First-principles data

At the r2SCAN level, Ti$_{3}$Mo$_{4}$C$_{7}$ in R3m, #160 shows a net magnetization of 0.00 μB/atom.
At the Boltzmann equation in PET-MAD, on a structure that the potential relaxed and DFT didn't level, CuAuO$_{2}$ in P2$_{1}$/c, #14 (temperature: 300) shows an average lattice thermal conductivity at 300 K from the Boltzmann transport equation with a machine-learned potential of 9.78 W m-1 K-1, a lattice thermal conductivity (LTC) along the highest-LTC direction, MLFF-based BTE, 300 K of 12.51 W m-1 K-1, a LTC in the most thermally resistive direction at 300 K from the phonon Boltzmann equation with MLIP force constants of 8.15 W m-1 K-1, a ratio of largest to smallest principal lattice thermal conductivity at 300 K from the phonon Boltzmann equation with a machine-learnt potential of 1.53, a κ$_{L}$,avg (300 K, isotopically pure, BTE, MLIP) of 9.91 W m-1 K-1 and an average phonon linewidth-to-frequency ratio at 300 K from the Boltzmann transport equation with a machine-learned interatomic potential of 1.30 %.
At the r2SCAN level, Zn$_{2}$AuAlTe$_{4}$ in I$\bar{4}$2m, #121 shows a modulus of rigidity of 23 GPa and a Young modulus of 60 GPa.
At the r2SCAN+U level, IrVO4 in I41md shows a largest local moment of 0.82 Bohr magnetons and an abs((N_↑ − N_↓)/(N_↑ + N_↓)) at E$_{F}$ of 70 %.
At the r2SCAN+rVV10 level, NaSbSe$_{2}$ in C2/c, #15 shows a calculated band-gap energy of 0.56 eV. In the lab, NaSbSe2 (Fm-3m) shows a band gap of 1.3 eV (298 K, approximate).
According to r2SCAN+U, La3YCr4O16 in P1 has a calculated min. direct gap of 0.61 eV.
According to r2SCAN, NaY$_{3}$Se$_{4}$ in I4/mmm, #139 has a bulk modulus B$_{0}$ of 70 GPa.
At the r2SCAN level, Co$_{2}$NiPt in P4$_{2}$/mmc, #131 shows a largest local moment of 2.15 Bohr magnetons, a μ_0M_s of 1.26 T, an abs((N_↑ − N_↓)/(N_↑ + N_↓)) at E$_{F}$ of 59 % and an energetic preference for ferromagnetism over the lowest-lying alternative ordering of 117 meV per magnetic atom.
According to r2SCAN, Sr$_{4}$Ag$_{2}$HgCd$_{3}$V$_{6}$O$_{24}$ in C2/c, #15 has a bulk modulus B$_{0}$ of 94 GPa.
At the HSE06 level, BaMgCdAs2 in P4/nmm (carriers: both) shows a smallest HSE06-calculated vertical energy distance from the hole band to the next band near the VB edge of 0.19 eV, an electron–hole directional contrast (HSE06) of 51.2 and an average effective mass of the heavier carrier (HSE06) of 0.51 m0.
At the r2SCAN level, KNaAl2Sb8 in Pmn21 (temperature: 600, carriers: electrons, doping: 19) shows a fraction of electron scattering due to polar phonons in the pure crystal at 600 K of 80 %, a 1/τ$_{POP}$ (electrons, pure crystal, 600 K) of 55.8 per ps, a σ (AMSET, n$_{e}$ = 10¹⁹ cm⁻³, T = 600 K) of 113 S/cm, a deformation potential Ξ of the conduction band of 3.6 eV and an ε$_{∞}$ used in AMSET of 12.3.
According to HSE06, CuAu-ordered Ga$_{2}$SbAs has a calculated min. direct gap of 0.66 eV. As measured, GaAs0.5Sb0.5 (alloy, F-43m) has a band gap of 0.81 eV.
According to r2SCAN, Ta3Zn2Al10 in C2/m has a net magnetization of 0.00 μB/atom.
At the r2SCAN level, rutile-type SiO$_{2}$ shows a mass of H₂O taken up from ice in the first step relative to the material's initial mass of 15.0 %.
According to r2SCAN+rVV10, GaAlSe$_{3}$ in Pnma, #62 has a calculated min. direct gap of 2.37 eV.
According to DD-RSH-CAM with spin-orbit coupling, Sb$_{2}$S$_{5}$ in P2$_{1}$2$_{1}$2, #18 has a calculated DD-RSH-CAM minimum direct gap minus fundamental gap of 0.29 eV.
At the r2SCAN level, Sr$_{3}$SnS$_{4}$ in Pm$\bar{3}$m, #221 shows a bulk modulus B$_{0}$ of 54 GPa.
According to r2SCAN, Sc$_{2}$BeB$_{3}$ in P6/mmm, #191 (spin-orbit: if heavy) has a 300 K resistivity of 8-nm-wide square nanowires from r2SCAN, corrected for spin-orbit interaction where applicable of 35.2 micro-ohm cm.
According to r2SCAN, W3Mn in Fm-3m has a formation energy from the elements of 0.17 eV/atom.
According to HSE06, KHg$_{2}$AlTe$_{4}$ in I222, #23 has a calculated min. direct gap of 1.97 eV.
According to r2SCAN, for the best-conducting or the mean polarisation, rhombohedral NiF3 in R-3c has a lowest plasmon energy for the most conductive or the average polarisation of 1.68 eV.
According to r2SCAN, Sc$_{4}$Ge$_{2}$O$_{4}$Te in C2/c, #15 (no spin) has a calculated density of 4.83 g cm⁻³, a cohesive energy per atom of 6.02 eV/atom and a D(E$_{F}$) of 0.109 per eV per atom.
According to PBEsol, the (110) surface of HfZrAlSi in Amm2 has a surface energy of 1.95 J/m^2.
At the r2SCAN level, CsBa$_{2}$Pd$_{2}$Si$_{15}$ in F$\bar{4}$3m, #216 shows a calculated band-gap energy of 0.00 eV.